Task: estimate the harmonic transition-state theory on RPBE//rev-vdW-DF2 result for the reaction CH3CHCHC* → CH2CHCHC* + H* on Mo(110).
Answer: log₁₀ of the forward rate constant kf (s⁻¹) at 200 °C 8.0, log₁₀ of the forward rate constant kf (s⁻¹) at 300 °C 8.8, log₁₀ of the forward rate constant kf (s⁻¹) at 400 °C 9.4 and log₁₀(k_−1/s⁻¹), reverse step, per site with θ = 1 for each reacting adsorbate, T = 300 °C 3.9

Task: estimate the HSE06 on r2SCAN geometries result for an O atom (bonded to 3 In and 1 Zn; to 2 In and 2 Zn without the defect; 3.80 Å from the defect) at interstitial H (charge -1; as a hydroxyl; nearest metals Zn at 2.4 Å, In at 2.6 Å, In at 2.8 Å, In at 2.9 Å and In at 3.1 Å) in a-InGaZnO (In:Ga:Zn = 5:1:6) (remark: such values missed their lab check; a learned potential made the glass; metals trap two of the electrons, and in HSE06 such forms are almost never as stable as charge +1; includes a lasting rearrangement of the glass).
Answer: ¹⁷O quadrupole coupling constant (C_Q) 3.61 MHz

Q: What does r2SCAN+rVV10 give for charge-compensated La/Ce co-doped polar orthorhombic ZrO₂ (Pca2_1) with La on 6.25% and Ce on 3.12% of cation sites and vacancies on 1.56% of O sites (stress-free, one quasi-random Zr29La2CeO63 cell)?
A: The density ρ is 6.070 g/cm^3 and the effective polar phonon frequency ω_eff is 285 cm-1.

Task: estimate the r2SCAN on r2SCAN+rVV10 geometries result for an N atom (bonded to 2 C and Mo; 3.1 Å above the adsorbate-free surface's top heavy atom; one of 2 alike) of intact adsorbed Mo(NMe2)4 on amorphous Si₃N₄ slab terminated by NH₂ (4.3 nm⁻²) and NH (4.3 nm⁻²) (coverage 0.86 per nm²) (remark: one small patch, and a learned potential made the glass; the surface is metastable, as it has a lower form; partly dissociated, with a bond stretched by over 18%; a bond of the surface opens).
Answer: initial-state Bader charge of N (no core hole) -1.16 e, N Bader charge (core-hole state, incl. hole charge) -1.16 e and adsorbate Bader electron gain in the core-hole state (overstates charge transfer) 0.17

Q: What does ωB97M-V//r2SCAN+rVV10 give for (benzene)(1,3-cyclohexadiene)ruthenium adsorbed on a full inhibitor layer of (dimethylamino)trimethylsilane (bound by SiMe3(NMe2) + H* → SiC3H9* + C2H7N; 2.8 per nm²), less one molecule per cell, on amorphous SiO₂ with 4.1 OH per 100 Å² of surface (1.45 nm² cell) (remark: not checked against measurements; one patch of a glass that a learned potential made; the slab has a lower form)?
A: The molecular adsorption energy (negative if bound) is -0.82 eV.

Task: estimate the PBE0-D3(BJ)/SMD//B3LYP-D4 with no outer waters result for the aqueous conversion of [Ti(C4H5NO4)(OH)2(H2O)] (distorted octahedral, singlet, ligand bound by 1 amine N and 2 carboxyl O) to [Ti(C4H5NO4)(OH)2] (square pyramidal, singlet, ligand bound by 1 amine N and 2 carboxyl O) (balanced by liquid water; ligand, in any protonation state: iminodiacetate) (remark: not checked against measurements).
Answer: standard Gibbs energy difference (products − reactants) at 25 °C 3.9 kJ mol⁻¹

Task: estimate the r2SCAN-D4//ωB97X-D3(BJ) result for the gas-phase electron–ZnCl(OSiH₃) collision process yielding the Zn(OSiH₃)⁺ fragment ion, a neutral Cl atom and 2 free electrons (remark: not checked against measurements).
Answer: thermochemical threshold Eth(0 K) 13.30 eV

Q: What does transition-state theory on r2SCAN+rVV10 give for Mo(CO)6 adsorbed on a full inhibitor layer of pyrrole (bound by pyrrole → C4H4N* + ½ H2; 4.7 per nm²) on clean W(110) (1.48 nm² cell, gas at 10 Pa) (remark: not checked against measurements; with estimated vibrations)?
A: The log10(equilibrium coverage) of the molecularly adsorbed species at 250 °C, as a fraction of sites and with reactions neglected is -6.8.

Task: estimate the harmonic transition-state theory on RPBE//rev-vdW-DF2 result for the loss of one F atom from adsorbed SiF₂N(CH₃)₂ to the Co/Si-terminated CoSi(100) surface, leaving SiFN(CH₃)₂* and F*.
Answer: log₁₀ of the forward rate constant kf (s⁻¹) at 200 °C 0.2, log₁₀ of the forward rate constant kf (s⁻¹) at 300 °C 2.3, log₁₀ of the forward rate constant kf (s⁻¹) at 400 °C 3.9 and log₁₀(k_−1/s⁻¹), reverse step, per site with θ = 1 for each reacting adsorbate, T = 300 °C 9.5

Q: What does r2SCAN+rVV10 give for the etch step HBr(g) → Br (on 1 Al) + H (on 1 O) (HBr splitting its H-Br bond, starting over Al and O) on a-Al₂O₃ with 7.2 F atoms/nm² (1.11 nm² cell) (remark: one patch of a glass that a learned potential made; the surface is metastable, as it has a lower form)?
A: The vacuum-aligned HOMO level of the starting slab is -8.39 eV, the energy of the lowest unoccupied state of the initial slab, referenced to vacuum is -3.91 eV and the out-of-plane dipole change per cell at the transition state (relative to the surface before reaction, positive outwards) is 0.00 e Å.

Task: estimate the r2SCAN + T-matrix and Boltzmann transport result for a substitutional erbium impurity at the indium site in InAs (indium monoarsenide) (neutral defects, 1 × 10²⁰ cm⁻³, 300 K, RTA) (remark: this method missed its lab check; the host's gap nearly or wholly closes in this functional).
Answer: cut-off frequency below which phonon modes account for 50% of the lattice heat conduction 0.95 THz and Λph at 50% cumulative κph 260 nm

Q: What does r2SCAN give for WSi₂ (tungsten disilicide) (I4/mmm) (C11b structure, in shear on (001) along [100], other stresses relaxed) (remark: past the first instability in r2SCAN)?
A: The lowest vibrational frequency of a small supercell strained 24.5% in shear (rigid translations removed, imaginary shown as negative) is -3.10 THz.

Task: estimate the r2SCAN+rVV10 result for the reaction Si-O + HF → Si-F + H-O of one molecule with one Si-O bond in bridged organosilica glass (SiCOH) with 25% CH₂ and 75% O bridges (simulated as Si₃₂C₁₆O₄₈H₃₂) (at one 1.63 Å bond picked as typical, with the attacked Si bonded to 4 O, and the leaving O to 2 Si at an angle of 144° to the bond) (remark: the glass is a bond-switching model; the highest of 2 saddles; rough, as the saddle's unstable mode wasn't resolved).
Answer: zero-point energy correction to the transition-state energy relative to the free gas and the empty glass 0.10 eV

Q: What does r2SCAN+rVV10 give for GaEt3 adsorbed on bare amorphous InGaZnO4 (coverage 0.86 per nm², intact) (remark: not checked against measurements; partly dissociated, with a bond stretched by over 18%; one small patch, and a learned potential made the glass; at best metastable, as a reacted form is lower in r2SCAN+rVV10)?
A: The adsorption energy, defined as E(adsorbate/surface) − E(surface) − E(free adsorbate) is -2.10 eV.

Task: estimate the r2SCAN+rVV10 result for vacancy-compensated Sc-doped Pca2₁ Hf₀.₅Zr₀.₅O₂, Sc on 6.25% of cation sites and vacancies on 1.56% of O sites ((001) film at -1% biaxial strain, one quasi-random Hf15Zr15Sc2O63 cell, uniform polarization reversal with oxygen crossing the cation planes, through Pbcm) (remark: this method missed its lab check; real films switch at far lower fields).
Answer: theoretical intrinsic coercivity from the steepest slope of the polarization-reversal path, forward 17.7 MV/cm and intrinsic coercive field from the maximum slope of the switching path, backward 17.5 MV/cm

Q: What does r2SCAN ΔSCF give for an In atom (with a share of the trapped electrons; neighbours O at 2.11, 2.16 and 2.34 Å; nearest metal Ga at 2.65 Å; 2.75 Å from the defect) at interstitial H (charge -1; as a hydroxyl; nearest metals Ga at 2.3 Å, In at 2.5 Å, In at 2.7 Å, In at 2.9 Å and Zn at 3.2 Å) in a-InGaZnO (In:Ga:Zn = 2:2:1) (remark: not checked against measurements; a learned potential made the glass; metals trap two of the electrons, and in HSE06 such forms are almost never as stable as charge +1; without the cell's charged background, about 0.2 eV higher per unit of positive charge)?
A: The In 3d chemical shift in binding energy, referenced to the average of all In sites in the defect-free film is 0.04 eV.